Calculated properties

| Formula | Space group | Case | Theory | Result |
|---|---|---|---|---|
| ordered Sn0.25Si0.25Ge0.5 | Cm, #8 | - | PBE0 | calculated band gap 1.31 eV |
| Ag2CuIn | P-6m2, #187 | at p = 4 GPa | LDA | volume 16.0 Å³ per atom |